Computed values

formula, space group, method, shear modulus [GPa], elastic modulus [GPa]
Sr2Ca3C3P2, Pnma, r2SCAN, 37, 90
ordered InSb0.5As0.5, I-42d, r2SCAN+rVV10, 25, 65